| Crystal | Space group | Theory | Result |
|---|---|---|---|
| Ga$_{2}$Ta | Cmmm | r2SCAN | bulk modulus B$_{0}$ 148 GPa |
| Cu3CdNi4V16O48 | C2 | HSE06 | calculated bandgap energy 3.4 eV |